First-principles data

compound & case & functional & remark & result \\
\hline
amorphous SiO$_{2}$ surface bearing 4.1 OH groups per nm² & reaction O-H* + MoCl5 → O-MoCl4* + HCl at a full inhibitor layer of 2,2,6,6-tetramethyl-3,5-heptanedione (enol) (bound by Hthd + OH* → C11H19O2* + H2O; 1.4 per nm²), less one molecule per cell,, 1.45 nm² supercell & optB88-vdW//r2SCAN+rVV10 & not checked against measurements; from a constrained structure, not a true saddle; one patch of a glass that a learned potential made; the products lie above the transition state; the slab has a lower form & ΔE$_{TS}$ (vs. separated reactants) -0.88 eV; ΔE‡ shift of the TS level by the inhibitor (inhibited − uninhibited, best site on each) -0.26 eV \\
amorphous Al$_{2}$O$_{3}$ surface bearing 7.2 OH groups per nm² & reaction [C4H11O3Si]* + Mo(CO)6 → [C4H11O3Si]Mo(CO)5* + CO at a full inhibitor layer of butyltrihydroxysilane (bound by Si(nBu)(OH)3 + OH* → SiC4H11O3* + H2O; 3.6 per nm²), less one molecule per cell,, 1.11 nm² supercell & optB88-vdW//r2SCAN+rVV10 & not checked against measurements; one patch of a glass that a learned potential made; the reference layer relaxed to a lower form; the slab has a lower form & ΔE$_{TS}$ (vs. separated reactants) 0.44 eV; energy barrier with respect to the adsorbed state 1.37 eV; final-state energy with products adsorbed, relative to reactants at infinite separation -0.11 eV; ΔE$_{rxn}$ (separated reactants → separated products) 0.14 eV \\